Computed values

OOH adsorbed on Rh(111) already carrying 11.9 O adatoms per square nanometre, 1.01 nm² surface supercell by optB88-vdW//rev-vdW-DF2 (remark: the same calculation in rev-vdW-DF2 missed its lab check on clean surfaces; the layer rearranges into a higher form than its reference, and a lower one may exist; an adsorbed state may be short-lived; a bond is so stretched that an adsorbate may be little more than its pieces; includes a transfer of charge that depends on the cell, and is probably overstated) → adsorption energy difference from the bare surface (positive if weaker) 0.84 eV
clean C54-TiSi₂(001), surface Ti atom (bonded to 7 Si, and to O of the adsorbate; level with the adsorbate-free surface's top heavy atom; one of 2 alike) beside intact adsorbed Mo(CO)6, surface coverage 0.64 nm⁻² by RPBE ΔSCF on r²SCAN+rVV10 geometries (remark: its lab check passed, but had no case like this; the thin slab distorts; the surface is metastable, as it has a lower form; its calibration, in a metal, may not carry over; at best metastable, as a reacted form is lower) → EB(Ti 2p3/2) (EF = 0, calibrated to one experimental line) 454.01 eV